Simulation summary

compound & system & method & remark & result \\
\hline
zircon (ZrSiO₄) & Vac_Zr defect, spin-polarized, total moment 1 μB at charge state -1 and 0 μB at charge state -2 & DD-r2SCAN & one charge is never the lowest (negative U); such values missed their lab check & luminescence band width at 0 K for capture of an electron by the defect with charge -1 0.69 eV \\
clean TiO₂ anatase (101) & ordered monolayer of the carboxylic acid C7H5F9O2 (R-COOH → RCOO* + H*, R = 1H,1H,2H,2H-perfluorohexyl, H* on a surface anion), surface density 3.45 molecules per nm², 2 in each cell & optB88-vdW on rev-vdW-DF2 geometries & this kind of calculation missed its lab check; such changes were mostly too negative & ΔΦ (vacuum level shift, no band bending) 0.62 eV \\
GaP & Mn_Ga defect, spin-polarized, total moment 4 μB at charge state 0 and 5 μB at charge state -1 & DD-r2SCAN & such values missed their lab check & reorganization energy in charge state 0, from the optimized geometry of charge state -1 0.08 eV; Huang-Rhys parameter for charge state 0, from the relaxed geometry of charge state -1 3.7; effective phonon energy ħΩ in charge state 0, along the 0/-1 configuration coordinate 18 meV; reorganization energy in charge state -1, from the optimized geometry of charge state 0 0.10 eV; Huang-Rhys parameter for charge state -1, from the relaxed geometry of charge state 0 4.1; effective phonon energy ħΩ in charge state -1, along the 0/-1 configuration coordinate 20 meV \\
amorphous In-Ga oxide (In:Ga = 2:1) & In atom (with a share of the trapped electrons; neighbours O at 2.20, 2.22, 2.27, 2.30 and 2.44 Å; nearest metal Ga at 2.93 Å; 2.07 Å from the defect) at an O vacancy (charge 0; the missing O was bonded to 1 In and 2 Ga; nearest metals Ga at 1.5 Å, In at 2.1 Å, Ga at 2.1 Å, In at 3.0 Å and In at 3.5 Å) & r2SCAN meta-GGA & such values missed their lab check, which had only other elements; a learned potential made the glass & ¹¹⁵In quadrupolar coupling constant C_Q 159 MHz; electric-field-gradient (EFG) asymmetry η 0.51 \\